Computed values

Task: estimate the harmonic transition-state theory on rev-vdW-DF2 result for the SiH2CH2CHCH2* → CH2CHCH2* + SiH2* reaction on silicon-terminated MnP-type RhSi(011) (axes b < a < c) (remark: this method missed its lab check on barriers; no saddle, as the path falls straight to the products).
Answer: log10 kf(200 °C) in s⁻¹ 9.3, log10 kf(300 °C) in s⁻¹ 10.2, log10 kf(400 °C) in s⁻¹ 10.8 and log10 of the reverse rate constant in s⁻¹ at 300 °C, per site at unit coverages 9.4